We ran PBEsol on rhombohedral Bi$_{2}$ZrSr(11$\bar{2}$0) in R$\bar{3}$m (film 8.6 angstroms in thickness) and found that its specific surface energy is 0.74 J m⁻².
We ran LDA on tetragonal aluminum thiophosphate(100) in I$\bar{4}$ (film 5.5 angstroms in thickness) and found that its E$_{vac}$ − E$_{CBM}$ is 3.56 eV.
When a sheet of SnBiSbTe4 in R3m (2 layers) is calculated with HSE06 (remark: doubtful), the E$_{vac}$ − E$_{CBM}$ is 4.36 eV.
When V substituting for Mo in a sheet of WMoS4 (under +2% of biaxial strain in its plane, 25% V) is calculated with PBE, the thickness between the outermost atoms is 3.086 Å, the doped-site bond distance d$_{avg}$, averaged over the 6 nearest neighbours is 2.390 Å and the ΔA$_{atom}$/A$_{atom}$ is 0.000 %.
When HfSnO4 in P2/c is calculated with PBE+rVV10L (remark: doubtful: it includes the strain energy of another functional's geometry), the formation energy is -2.63 eV/atom.
We ran HSEsol on a thin (110)-oriented layer of stannic oxide (thickness of about 7 Å, with substitution of the outermost Sn by Hf) and found that its valence band maximum below the vacuum level is 7.29 eV.
When tetragonal AlPd$_{4}$RuI$_{2}$ in I4/mmm is calculated with LDA (VWN), the density of states within about 0.2 eV of the Fermi energy is 0.857 states/eV per atom.
When Fe$_{Mo}$ (site 1 of 3) in trigonal ordered W$_{0.25}$Mo$_{0.75}$STe in P3m1 (1 of 9 replaced) is calculated with rVV10, the lattice parameter a is 3.402 Å, the c-axis lattice parameter is 26.54 Å, the doped-site bond distance d$_{avg}$, averaged over the 6 nearest neighbours is 2.522 Å and the atomic volume change ΔΩ/Ω$_{0}$ is -0.326 %.
When rhombohedral ordered Ga$_{0.5}$Al$_{0.5}$As(11$\bar{2}$0) in R3m (film 6.0 angstroms in thickness) is calculated with BLYP, the valence band maximum below the vacuum level is 4.89 eV.
We ran GFN1-xTB (tight binding) on trigonal ordered Al$_{0.375}$In$_{0.125}$Ga$_{0.5}$As in P3m1 and found that its atomic volume is 23.2 Å3/atom.
We ran PBE on neutral V$_{N}$ (site 1 of 6) in trigonal AlGa$_{3}$In$_{2}$N$_{6}$ in P3m1 (36-atom cell, chemical potentials of the pure elements) and found that its energy of formation is 1.11 eV.
When hexagonal PbMgLi$_{2}$(0001) in P6$_{3}$/mmc (film 4.3 angstroms in thickness) is calculated with PBEsol, the specific surface energy is 0.42 J m⁻².